DFT results

According to RPBE//rev-vdW-DF2, Si-precovered Ru(10-15) (17.7 Si per nm²) with adsorbed CH3NC(CH3)NCH2 (1.35 nm² of surface per periodic cell) (remark: the same calculation in rev-vdW-DF2 missed its lab check on clean surfaces; an adsorbed state may be short-lived; the layer is metastable) has an adsorption energy (negative if bound) of -2.20 eV and a change in adsorption energy from the clean surface (positive if weaker) of 0.12 eV.

According to RPBE//rev-vdW-DF2, atomic Cl adsorbed on Al/Cu-terminated θ-CuAl2(101) (remark: the same calculation in rev-vdW-DF2 missed its lab check) has an adsorption energy (negative if bound) of -3.43 eV and a formation energy (against HCl(g) and H2(g)) of -1.22 eV.

According to optB88-vdW//rev-vdW-DF2, C2H4 adspecies on the Al termination of NiAl(100) (remark: the same calculation in rev-vdW-DF2 missed its lab check) has an adsorption energy (negative if bound) of -1.85 eV and a formation energy (against CH4(g) and H2(g)) of 0.46 eV.

According to RPBE-D3//r²SCAN+rVV10, O2 on the pristine TiO2-terminated (001) surface of tetragonal SrTiO3 (molecular adsorption, coverage 0.83 nm⁻²) (remark: not checked against measurements; the real surface's reconstruction is left out) has an adsorption energy (negative if bound) of -0.08 eV.

At the r²SCAN+rVV10 level, CoCp2 adsorbed on GaN(0001), with NH2 on three in four of the top Ga atoms and NH3 on the rest (molecular adsorption, coverage 0.95 nm⁻²) (remark: not checked against measurements; the slab has an unscreened polarization field) shows an adsorption energy (negative if bound) of -0.53 eV.

According to optB88-vdW//rev-vdW-DF2, Cl* on Si-terminated NbSi2(10-12) with F preadsorbed at a coverage of 11.7 nm⁻² (1.53 nm² of surface per periodic cell) (remark: the same calculation in rev-vdW-DF2 missed its lab check on clean surfaces; the surface itself rearranges; the layer rearranges into a lower form than its reference; the layer has a lower arrangement that the search missed; may include a further rebuilding of the surface) has an adsorption energy (negative if bound) of -3.70 eV.

At the HSE06-D3//r²SCAN+rVV10 level, atomic N adsorbed on InP(100)-(2×2), ending in P dimers with one H each (surface concentration 0.72E14 cm-2) (remark: not checked against measurements; at best metastable, as a reacted form is lower in r2SCAN+rVV10) shows an adsorption energy (negative if bound) of -3.83 eV and an adsorption energy (against half a free N2 molecule) of 1.08 eV.

According to RPBE//rev-vdW-DF2, CH3 adsorbed on the N(CH3)2-precovered Al-terminated Al3Ti(110) surface (3.6 N(CH3)2/nm²) (1.4 nm² of surface per periodic cell) (remark: the same calculation in rev-vdW-DF2 missed its lab check on clean surfaces) has an adsorption energy (negative if bound) of -1.46 eV and a change in adsorption energy from the clean surface (positive if weaker) of 0.15 eV.

At the RPBE//rev-vdW-DF2 level, Co(iPr-dad)2 adsorbed on Co/Si-terminated CoSi(100) precovered with 14.1 Si per nm² (1.56 nm² cell, iPr-dad: 1,4-diisopropyl-1,4-diazabutadiene) (remark: the same calculation in rev-vdW-DF2 missed its lab check on clean surfaces; the surface itself rearranges) shows an adsorption energy (negative if bound) of 0.39 eV and a change in adsorption energy from the clean surface (positive if weaker) of -0.37 eV.

At the rev-vdW-DF2//r²SCAN+rVV10 level, N2 adsorbate on Si(111) with a complete Si–Cl termination layer (molecular adsorption, coverage 0.87 nm⁻²) (remark: not checked against measurements) shows an adsorption energy (negative if bound) of -0.08 eV.

According to r²SCAN+rVV10//rev-vdW-DF2, SiH4 adsorbed on the CH3O-precovered Si-terminated TaSi2(10-12) surface (7.9 CH3O/nm²) (1.53 nm² of surface per periodic cell) (remark: the same calculation in rev-vdW-DF2 missed its lab check on clean surfaces; the surface itself rearranges; the layer rearranges into a lower form than its reference; an adsorbed state may be short-lived; it may split as it lands; the layer has a lower arrangement that the search missed; the search may have missed a lower arrangement of the layer; may include a further rebuilding of the surface) has an adsorption energy (negative if bound) of -0.20 eV.

According to rev-vdW-DF2//r²SCAN+rVV10, hexafluorobutadiene adsorbed on hydroxylated bixbyite In2O3(111), with 3.4 bridging OH per nm² (coverage 0.56 per nm², intact) (remark: not checked against measurements; electrons probably enter the slab's conduction band, so it's sensitive to the cell and method; a lower structure may have been missed; a bond of the surface opens) has an adsorption energy (negative if bound) of -2.23 eV.

At the RPBE//rev-vdW-DF2 level, CH3CHNCH3 adspecies on the Al termination of Ni2Al3(10-11) (remark: the same calculation in rev-vdW-DF2 missed its lab check) shows an adsorption energy (negative if bound) of -1.36 eV and a formation energy (against CH4(g), NH3(g) and H2(g)) of 2.45 eV.

According to RPBE-D3//r²SCAN+rVV10, N2 precursor or reactant on an unpassivated monoclinic HfO2(001) surface (molecular adsorption, coverage 0.95 nm⁻²) (remark: the surface is metastable, as it has a lower form) has an adsorption energy (negative if bound) of -0.21 eV.

At the optB88-vdW//rev-vdW-DF2 level, BH3 on the hfac-covered Rh(111) surface (1.3 hfac nm⁻²) (1.57 nm² cell, hfac: hexafluoroacetylacetonate) (remark: the same calculation in rev-vdW-DF2 missed its lab check on clean surfaces) shows an adsorption energy (negative if bound) of -2.50 eV.

According to RPBE-D3//r²SCAN+rVV10, RuCp2 adsorbed on bare β-Si3N4(0001) (coverage 0.67 per nm², intact) (remark: not checked against measurements; partly dissociated, with a bond stretched by over 18%; the surface is metastable, as it has a lower form) has an adsorption energy (negative if bound) of -3.06 eV.